Simulation summary

| Crystal | Case | Method | Remark | net Bader charge of the hafnium atom in the ground state [e] | Atoms-in-molecules (AIM) charge on Hf with the core vacancy present and its charge counted [e] | Extra electrons in the adsorbate's Bader volumes with the core hole relative to the ground state (overestimate of charge transfer) |
|---|---|---|---|---|---|---|
| clean monoclinic HfO2(001) slab | Hf atom (bonded to 4 N, and to 2 O of the surface) of intact adsorbed Hf(NMe2)4, coverage 0.95 × 10¹⁴ cm⁻² | r²SCAN on r²SCAN+rVV10 geometries | the surface is metastable, as it has a lower form; partly dissociated, with a bond stretched by over 18%; includes a rearrangement of the slab | 2.47 | 2.48 | 0.27 |